At the DFT-r2SCAN level, BaMgSn2Se6 in P-31m shows an E_f of -1.0 eV per atom.
At the DFT-r2SCAN level, SnSr4O5 in Cm shows an E_f of -2.7 eV per atom.